Ir4Co, (0001) film, about 11 Å thick ({111} on the underlying cubic axes), with Rh for the outermost Ir by r2SCAN → net magnetic moment 0.4 μB per atom
yttrium orthoaluminate (YAlO3) [Pmc2_1, No. 26] by SevenNet-l3i5 (machine-learned potential) → formation energy -3.2 eV per atom [measured: YAlO3 (perovskite, Pnma): formation enthalpy -1813.4 kJ/mol, or -3.7589 eV/atom (298 K)]
Ti2CO [I4_1/amd, No. 141], N_C, 1 in 8 by PET-OMAD-S (machine-learned potential) → substitution energy -1.6 eV
Y5P4S [I4/m], (110) surface, 12.5 Å film by r2SCAN → work function 3.3 eV